First-principles data

reaction Ta(N(CH3)2)5* → Ta(N(CH3)2)4* + N(CH3)2* on N-terminated ε-TaN(10-11) by harmonic transition-state theory on RPBE//rev-vdW-DF2 (remark: no saddle, as the path falls straight to the products) -> log₁₀(k_−1/s⁻¹), reverse step, per site with θ = 1 for each reacting adsorbate, T = 300 °C -12.7, log₁₀ of the surface reaction probability per collision from the gas phase at 300 °C -16.5
reaction CH2C(O)CHC(CH)O* + O* → CH2C(O)CHC(C)O* + OH* on the Ru(10-11) surface by r2SCAN+rVV10//rev-vdW-DF2 (remark: not checked against measurements) -> ΔrE for separately adsorbed species 0.08 eV
gaseous IrCl4⁺, singlet, cation of: iridium tetrachloride by ωB97X-D3(BJ) -> Hirshfeld partial charge on iridium 0.53 e, Hirshfeld net atomic charge on each chlorine 0.12 e
La-doped, O-deficient tetragonal ZrO2 (P42/nmc) with La on 6.25% of cation sites and compensating vacancies on 1.56% of O sites, on a (111) polar-phase template at +1% epitaxial strain, in its own energetically favored orientation, one Zr30La2O63 quasirandom configuration by r2SCAN+rVV10 -> cell volume divided by the number of cation sites 34.63 Å3, average biaxial film stress σf (compressive negative) 2.5 GPa
amorphous MoO3 with 4.1 OH per nm² (a model of molybdenum's native oxide), bis(acetylacetonato)dicarbonylruthenium adsorbed, 1.46 nm² cell by transition-state theory on HSE06-D3(BJ)//r2SCAN+rVV10 (remark: not checked against measurements; one patch of a glass that a learned potential made) -> Arrhenius activation energy of molecular desorption at 250 °C 1.17 eV, base-10 logarithm of the rate constant for desorption of the intact molecule in s⁻¹ at 150 °C 5.8, base-10 logarithm of the rate constant for desorption of the intact molecule in s⁻¹ at 250 °C 8.5, base-10 logarithm of the rate constant for desorption of the intact molecule in s⁻¹ at 350 °C 10.3, base-10 logarithm of the rate constant for desorption of the intact molecule in s⁻¹ at 450 °C 11.6
Cl adsorbed on clean Ir(111), coverage 5.2 nm⁻², cell area 0.76 nm² by r2SCAN+rVV10 (remark: from a provisional projection) -> ⟨ICOHP⟩ of intact Ir–Ir back bonds, before modification, surface Ir sites taking up 1 added Cl -1.53 eV, mean ICOHP of remaining iridium–iridium back bonds after the modification at surface Ir attached to 1 added Cl -1.47 eV
amorphous TiO2 with 4.1×10¹⁴ OH/cm², reaction Ru(tmm)(CO)3 → Ru(tmm)(CO)2* + CO (Ru(tmm)(CO)3 = tricarbonyl(trimethylenemethane)ruthenium) at a full inhibitor layer of butanethiol (bound by BuSH + OH* → C4H9S* + H2O; 2.7 per nm²), less one molecule per cell,, supercell area of 1.46 nm² by ωB97M-V//r2SCAN+rVV10 (remark: not checked against measurements; from a constrained structure, not a true saddle; one patch of a glass that a learned potential made) -> transition-state level, with the zero of energy at the separated reactants 1.26 eV, ΔE‡ (from the adsorbed state) 1.94 eV
bixbyite In2O3 (space group Ia-3), iron at the indium position (Fe_{In}), In site in a shell of 6 O, mean radius 2.19 Å, charge states +1 and 0 with net moments of 4 μB and 5 μB respectively by DD-r2SCAN (remark: such barriers missed their lab check, and real ones can be far lower) -> classical barrier to electron trapping by the defect in charge state +1, from configuration-coordinate curves 0.39 eV, Marcus activation energy for electron capture by the defect in charge state +1 0.79 eV